Computed values

Formula, Space group, Theory, Remark, E_f [eV per atom]
CS2, Cmce, DFT-LDA, -, 0.34
Na2HI, P4/mmm, GGA-PBEsol, -, -0.62
Ba2Zr2N5, P4/mmm, DFT-LDA, doubtful: it includes the strain energy of another functional's geometry, -1.07
Rh4Cu2In2BC, I4/mmm, SCAN, doubtful: it includes the strain energy of another functional's geometry, -0.17
Hg5S2SeTe2, C2/m, MACE-MPA-0 (machine-learned potential), -, -0.02
HfZrTaNbSn2, Ama2, r2SCAN+SOC, -, -0.38
Sr2Mg2SiGa, P21/m, PET-OMAD-S (machine-learned potential), -, -0.37
ZrTiSnSe6, P3m1, rev-vdW-DF2, -, -0.93
FeNb2O6, P42/mnm, r2SCAN+rVV10, -, -2.61
Hf3Pd4Si4, Immm, MACE-MPA-0 (machine-learned potential), -, -0.83
PbHg4S5, I-4m2, AM05, -, -0.38
La2Y2In2O, I4/mmm, r²SCAN, -, -1.39
Ti5Co4Al, P4/mmm, GGA-PBEsol, -, -0.40
ZrPt2Mg, P42/mmc, r2SCAN+SOC, -, -0.93
C2H10N2Se5, P21212, HSE06+D3(BJ), doubtful: it includes the strain energy of another functional's geometry, -0.05
C7H6N4Te3, P-1, r2SCAN+D4, doubtful: it includes the strain energy of another functional's geometry, 0.15